Simulation summary

With GFN1-xTB (tight binding), we obtain for orthorhombic ordered W0.5Mo0.5S2 (Pmmn) (remark: doubtful: it relaxed to a cell whose proportions differ from the given one's by over 8%) a ΔE relative to the P-6m2 ordered structure (0% unlike pairs) of 4.111 meV per atom.
Calculations on orthorhombic ordered W0.5Mo0.5Se2 (Amm2) with mBEEF (remark: doubtful: it includes the strain energy of another functional's geometry) yield a ΔE relative to the P-6m2 ordered structure (0% unlike pairs) of -2.018 meV per atom.